Computed values

- Ca1 Pt5 Sb1 (R$\bar{3}$, No. 148): r2SCAN (ρλ)_max (worst transport axis) 23.6 ×10⁻¹⁶ Ω m²
- Cr5Rh6As (Immm): r2SCAN (ρλ)_max (worst transport axis) 50.7 ×10⁻¹⁶ Ω m²